Computed values

Compound; Space group; Case; Theory; Remark; Result
ordered Hf0.5Zr0.5Ge (010); Pmc2_1; 10.7 Å thick layer; PET-OMat-S (machine-learned potential); -; surface energy per unit area 1.88 J m-2
ZnN6; C2; iron-on-zinc substitution (Fe_Zn), site fraction 1/4; PBEsol; -; "total spin moment ms of the cell 4 μ_B; max. atomic spin moment ms 3.089 μ_B"
WSn3Cd3O12; R3; neutral vacancy on the tin sublattice (V_Sn), 38 atoms per supercell, pure elements as reference; r2SCAN+D3(BJ); -; formation enthalpy 10.90 eV
MoTa2ZrC3; Cm; -; r2SCAN+SOC; -; electronic density of states near the Fermi level (within about 0.4 eV) 0.267 states/eV per atom
Mo2NbSSe5; Cm; -; rVV10; -; electronic density of states near the Fermi level (within about 0.2 eV) 0.404 states/eV per atom
AlGa2BAs4; Cm; sulfur-on-arsenic substitution (S_As) (site 1 of 4), site fraction 1/36; PET-OMAD-S (machine-learned potential); -; ΔE_sub -0.81 eV
Au2BaSiSe4; I222; gallium-on-silicon substitution (Ga_Si), site fraction 1/4; LDA; doubtful: it includes the strain energy of another functional's geometry; ΔE_sub -0.59 eV
CdCu2SiS2Te2; Fmm2; -; HSE06; -; "cell length a 8.179 Å; unit-cell parameter b 8.335 Å; cell length c 11.08 Å; volumetric mass density 5.161 g cm⁻³; nearest-neighbor distance averaged over all atoms 2.359 Å; average nearest-neighbor distance around Cu (CN = 4) 2.477 Å"